Task: estimate the DFT (LDA) result for a sheet of rhombohedral NbSSe in No. 160 (1 layer) (remark: doubtful).
Answer: electron work function 5.96 eV

Q: What does revPBE give for the (110) surface of cubic CoFe in No. 221 (3.9 Å film)?
A: The electron work function is 3.44 eV.

Task: estimate the DFT-PBEsol result for the (110) surface of tetragonal CoSi2 in No. 123 (3.8 Å film).
Answer: electron work function 4.91 eV
In experiments on CoSi2 (Fm-3m), the work function is 4.4 eV.

Task: estimate the WC result for the (0001) surface of hcp Ag in P63/mmc (12.1 Å film).
Answer: electron work function 4.55 eV
In the lab, Ag (Fm-3m) shows a work function of 4.52 eV.

Q: What does DFT (LDA) give for the (001) surface of tetragonal Al3Ru2 in No. 139 (7.1 Å film) (remark: doubtful: the k-mesh, or the interpolation on it, may be too coarse)?
A: The electron work function is 3.54 eV.

Q: What does PBE+D3(BJ) give for a sheet of tetragonal CuO2Sn in No. 99 (4 layers) (remark: doubtful)?
A: The electron work function is 5.17 eV.

Task: estimate the r2SCAN+D3(BJ)-ATM result for a (10-10) film of Pd3PtTe4 (about 7 Å thick).
Answer: electron work function 4.80 eV

Task: estimate the DFT-PBE result for the (010) surface of monoclinic ordered NbAs0.5P0.5 in No. 7 (4.8 Å film).
Answer: electron work function 4.62 eV

Q: What does DFT-PBEsol give for the (100) surface of orthorhombic Co2MoSi2V in No. 31 (5.3 Å film)?
A: The electron work function is 4.82 eV.

Q: What does DFT-PBEsol give for the (110) surface of cubic PtSiV in No. 216 (4.1 Å film)?
A: The electron work function is 4.63 eV.

Q: What does vdW-DF-cx give for the (10-10) surface of CoAu3Cu2Sn6 in P-3m1 (7.2 Å film)?
A: The electron work function is 4.20 eV.

Q: What does vdW-DF-cx give for a sheet of monoclinic S2TaTe2W in No. 8 (2 layers) (remark: doubtful)?
A: The electron work function is 5.61 eV.

Task: estimate the DFT (LDA) result for a sheet of rhombohedral GaSbSe2Te in No. 160 (2 layers) (remark: doubtful).
Answer: electron work function 4.38 eV

Q: What does DFT (LDA) give for a sheet of 1T-TiSe2 in P-3m1 (2 layers)?
A: The electron work function is 5.62 eV.

Task: estimate the DFT-PBE result for a (100) film of B2FeMn (about 7 Å thick (on the ordered crystal's own axes), with Ru for the outermost Fe).
Answer: electron work function 4.83 eV

Task: estimate the DFT-PBE result for the (100) surface of TaW2 in Fmmm (6.4 Å film) (remark: doubtful: the cell's symmetry or starting geometry may have kept it from a lower structure).
Answer: electron work function 4.03 eV

Q: What does DFT-r2SCAN give for the (11-20) surface of NiAs-type NiS (5.1 Å film)?
A: The electron work function is 5.22 eV.

Task: estimate the DFT-PBE result for the (110) surface of monoclinic BiGeTe2 in No. 10 (9.2 Å film).
Answer: electron work function 4.07 eV

Q: What does DFT-PBE give for the (11-20) surface of trigonal PtSeTe in No. 156 (9.8 Å film)?
A: The electron work function is 4.96 eV.

Task: estimate the DFT (LDA) result for the (100) surface of MoP2 in C2/m (14.7 Å film).
Answer: electron work function 4.83 eV

Q: What does DFT-PBE give for the (10-11) surface of hexagonal In2Na in No. 191 (8.3 Å film)?
A: The electron work function is 3.25 eV.

Task: estimate the DFT (LDA) result for the (010) surface of orthorhombic N3Sc2Y in No. 71 (9.3 Å film).
Answer: electron work function 3.68 eV

Task: estimate the DFT-PBE result for the (110) surface of tetragonal GaNi2Zn in No. 123 (10.1 Å film).
Answer: electron work function 4.73 eV

Q: What does optB86b-vdW give for the (100) surface of Sc4AlN5 in C2/m (18.0 Å film)?
A: The electron work function is 3.52 eV.